Calculated properties

Within r²SCAN+D3(BJ), cubic O₃Y₂ in Ia3̄ is found to have an energy of formation of -3.93 eV/atom. As measured, O3Y2 (Ia-3) has a formation enthalpy of -1907 kJ/mol (298 K). Hf₂N₅Ti₂Zr in R3m (keeping the ZrTi₂Nb₂N₅ lattice) was studied in LAK, where its density of states within about 0.2 eV of the Fermi level equals 0.331 states/eV per atom.